Computed values

Formula; Case; Functional; Remark; NQCC C_Q for ¹⁷O [MHz]
low-density amorphous InGaZnO4 (4.75 g/cm³); "O atom (bonded to 2 In, 1 Ga and 1 Zn; 2.71 Å from the defect) at an O vacancy (charge 0; the missing O was bonded to 2 Ga and 1 Zn; nearest metals Ga at 2.1 Å, Ga at 2.4 Å, Zn at 2.6 Å, In at 3.6 Å and In at 3.6 Å)"; LAK on r2SCAN geometries; "such values missed their lab check; a learned potential made the glass"; -3.48